Simulation summary

Compound  Space group  Functional  Remark  Maximum zone-center phonon frequency (no LO-TO splitting) [1/cm]
tetragonal BaLaMn₂S₅  P4/mmm, #123  GGA-PBEsol  without LO-TO splitting  343
rock-salt TaC  Fm-3m  LDA  without LO-TO splitting  569
orthorhombic Ba₂BiKO₅  Immm, #71  SG4  without LO-TO splitting  543
rhombohedral Al₇Cd₂Y₃  R3̄m, #166  PET-MAD-S 1.6 (machine-learned potential)  without LO-TO splitting  369
monoclinic In₆Se₅  C2/m, #12  PET-MAD-S 1.6 (machine-learned potential)  without LO-TO splitting  147
trigonal C₃Hf₅TaV  P3m1, #156  MACE-MPA-0 (machine-learned potential)  without LO-TO splitting  567
monoclinic O₄TaV  P2/c, #13  GGA-PBEsol  without LO-TO splitting  751
Lu6Ga2N  Fm-3m  MACE-MPA-0 (machine-learned potential)  without LO-TO splitting  389